{"formula": "Zr2InAl", "sg": "P4/mmm", "case": "+1% biaxial strain in the (100) plane", "xc": "SCAN", "density of states within about 0.2 eV of the Fermi level [states/eV per atom]": 0.616, "mean Fermi velocity [10⁵ m/s]": 4.351, "energy relative to the unstrained cell [meV/atom]": 2.644, "mean in-plane stress, positive in tension [GPa]": 2.102}
{"formula": "Ta3Ti2CN4", "sg": "P-6m2, hexagonal", "case": "lattice fixed to that of Ta3V2CN4", "xc": "LDA", "density of states within about 0.2 eV of the Fermi level [states/eV per atom]": 0.534, "largest spin moment on one atom [μB]": 0.000}
{"formula": "Mn2CoB2", "sg": "Cmmm, orthorhombic", "xc": "HSE06", "density of states within about 0.2 eV of the Fermi level [states/eV per atom]": 0.200, "spin polarisation near the Fermi level [%]": 38.91, "largest spin moment on one atom [μB]": 3.464}
{"formula": "Mn2InGe", "sg": "I4mm, tetragonal", "xc": "AM05", "remark": "doubtful: the result may owe much to the strain of another method's geometry", "density of states within about 0.2 eV of the Fermi level [states/eV per atom]": 0.723, "mean Fermi velocity [10⁵ m/s]": 3.759, "spin polarisation near the Fermi level [%]": -22.00, "largest spin moment on one atom [μB]": 3.253}